First-principles data

Compound  Symmetry  System  Method  Remark  Result
orthorhombic ordered Sr2Al1.5Ga1.5  Amm2  -  SG4  doubtful: the cell and its end members may not have kept one structure  ΔH_mix relative to Sr2Ga3 (Cmcm) and Sr2Al3 (Cmcm) 0.142 meV per atom
kotulskite (palladium monotelluride)  P63/mmc  (10-10) face, 3.6-Å-thick slab  PBEsol  -  specific surface energy 0.5 J/m^2
CaRu2Ga3  Cmcm  -  r2SCAN  -  volume 18 Å^3/atom
(100)-oriented orthorhombic BeZn2Te3 surface  Imm2  6.3-Å-thick slab  MS0  doubtful: it includes the strain energy of another functional's geometry  specific surface energy 0.4 J/m^2